DFT results

Crystal  System  Theory  Remark  Excess normal force per unit width per face along the 7.14 Å cell edge (positive in tension) [N/m]  Absolute excess shear stress per surface along the 7.14 Å lattice vector [N/m]
unsupported 5-cation-layer (111) slab cleaved from ferroelectric o-Hf0.5Zr0.5O2 (Pca21)  polar c axis, layer-by-layer Hf/Zr ordering, 4 adsorbed HF per face per 45 Å² surface unit cell  r2SCAN+rVV10  not checked against measurements; includes the effect of the field from its faces' net charge  -0.91  0.10